- isolated neutral Ti–Hf diatomic system, lowest electronic state found, head-on collision, by centre-of-mass energy: scalar-relativistic Hartree-Fock (remark: not checked against measurements; lacks spin-orbit coupling, which matters here) distance of closest approach (at 10 eV) 1.630 Å, distance of closest approach (at 30 eV) 1.355 Å, distance of closest approach (at 100 eV) 1.072 Å
- isolated neutral Li–N diatomic system, lowest electronic state found, head-on collision, by centre-of-mass energy: scalar-relativistic LDA (remark: not checked against measurements) distance of closest approach (at 1 eV) 1.214 Å, distance of closest approach (at 3 eV) 1.121 Å, distance of closest approach (at 10 eV) 0.876 Å, distance of closest approach (at 30 eV) 0.623 Å, distance of closest approach (at 100 eV) 0.4178 Å, distance of closest approach (at 300 eV) 0.2732 Å
- free pair of neutral fluorine atoms, lowest electronic state found, head-on collision, by centre-of-mass energy: scalar-relativistic r2SCAN (remark: not checked against measurements) distance of closest approach (at 1000 eV) 0.2803 Å, distance of closest approach (at 3000 eV) 0.1562 Å
- an isolated pair of neutral Cd and Au atoms, lowest electronic state found, head-on collision, by centre-of-mass energy: scalar-relativistic Hartree-Fock (remark: not checked against measurements) distance of closest approach (at 1 eV) 2.214 Å, distance of closest approach (at 3 eV) 2.049 Å, distance of closest approach (at 10 eV) 1.809 Å, distance of closest approach (at 30 eV) 1.563 Å, distance of closest approach (at 100 eV) 1.273 Å, distance of closest approach (at 300 eV) 1.009 Å
- isolated neutral Zn–Os diatomic system, lowest electronic state found, head-on collision, by centre-of-mass energy: scalar-relativistic LDA (remark: not checked against measurements; lacks spin-orbit coupling, which matters here) distance of closest approach (at 1 eV) 1.903 Å, distance of closest approach (at 3 eV) 1.786 Å, distance of closest approach (at 10 eV) 1.584 Å, distance of closest approach (at 30 eV) 1.358 Å, distance of closest approach (at 100 eV) 1.099 Å
- isolated neutral Cr–I diatomic system, lowest electronic state found, head-on collision, by centre-of-mass energy: scalar-relativistic ωB97M-V (remark: not checked against measurements) distance of closest approach (at 1 eV) 1.935 Å, distance of closest approach (at 3 eV) 1.848 Å, distance of closest approach (at 10 eV) 1.665 Å, distance of closest approach (at 30 eV) 1.425 Å, distance of closest approach (at 100 eV) 1.133 Å, distance of closest approach (at 300 eV) 0.870 Å
- isolated neutral Ca–Bi diatomic system, lowest electronic state found, head-on collision, by centre-of-mass energy: scalar-relativistic CCSD(T) (remark: not checked against measurements; lacks spin-orbit coupling, which matters here) distance of closest approach (at 3 eV) 2.164 Å, distance of closest approach (at 10 eV) 1.835 Å, distance of closest approach (at 30 eV) 1.524 Å, distance of closest approach (at 100 eV) 1.192 Å
- isolated neutral S–Ar diatomic system, lowest electronic state found, head-on collision, by centre-of-mass energy: scalar-relativistic CCSD(T) (remark: not checked against measurements) distance of closest approach (at 1000 eV) 0.4398 Å
- isolated neutral Ne–V diatomic system, lowest electronic state found, head-on collision, by centre-of-mass energy: scalar-relativistic r2SCAN (remark: not checked against measurements) distance of closest approach (at 300 eV) 0.587 Å, distance of closest approach (at 1000 eV) 0.4003 Å, distance of closest approach (at 3000 eV) 0.2474 Å
- an isolated pair of neutral Pd and La atoms, lowest electronic state found, head-on collision, by centre-of-mass energy: scalar-relativistic Hartree-Fock (remark: not checked against measurements) distance of closest approach (at 1 eV) 2.029 Å, distance of closest approach (at 3 eV) 1.896 Å, distance of closest approach (at 10 eV) 1.683 Å, distance of closest approach (at 30 eV) 1.464 Å, distance of closest approach (at 100 eV) 1.209 Å, distance of closest approach (at 300 eV) 0.979 Å
- isolated neutral Si–Pt diatomic system, lowest electronic state found, head-on collision, by centre-of-mass energy: scalar-relativistic Hartree-Fock (remark: not checked against measurements; lacks spin-orbit coupling, which matters here) distance of closest approach (at 1 eV) 1.716 Å, distance of closest approach (at 3 eV) 1.641 Å, distance of closest approach (at 10 eV) 1.488 Å, distance of closest approach (at 30 eV) 1.292 Å, distance of closest approach (at 100 eV) 1.044 Å, distance of closest approach (at 300 eV) 0.811 Å
- an isolated pair of neutral Cr and Sb atoms, lowest electronic state found, head-on collision, by centre-of-mass energy: scalar-relativistic CCSD(T) (remark: not checked against measurements) distance of closest approach (at 1 eV) 1.978 Å, distance of closest approach (at 3 eV) 1.864 Å, distance of closest approach (at 10 eV) 1.656 Å, distance of closest approach (at 30 eV) 1.412 Å, distance of closest approach (at 100 eV) 1.126 Å
- isolated neutral Kr–La diatomic system, lowest electronic state found, head-on collision, by centre-of-mass energy: scalar-relativistic MP2 (remark: not checked against measurements) distance of closest approach (at 3000 eV) 0.4914 Å
- isolated neutral Cu–Hf diatomic system, lowest electronic state found, head-on collision, by centre-of-mass energy: scalar-relativistic LDA (remark: not checked against measurements) distance of closest approach (at 300 eV) 0.852 Å, distance of closest approach (at 1000 eV) 0.645 Å, distance of closest approach (at 3000 eV) 0.4712 Å
- an isolated pair of neutral Si and Kr atoms, lowest electronic state found, head-on collision, by centre-of-mass energy: scalar-relativistic r2SCAN (remark: not checked against measurements) distance of closest approach (at 1000 eV) 0.508 Å, distance of closest approach (at 3000 eV) 0.3317 Å
- isolated neutral N–Al diatomic system, lowest electronic state found, head-on collision, by centre-of-mass energy: scalar-relativistic Hartree-Fock (remark: not checked against measurements) distance of closest approach (at 1 eV) 1.499 Å, distance of closest approach (at 3 eV) 1.377 Å, distance of closest approach (at 10 eV) 1.183 Å, distance of closest approach (at 30 eV) 0.972 Å, distance of closest approach (at 100 eV) 0.681 Å, distance of closest approach (at 300 eV) 0.4746 Å